Formula & Symmetry & Functional & Intrinsic resistivity at 300 K [μΩ-cm] \\
\hline
CoAl3 & Cmcm & r2SCAN & 14.8 \\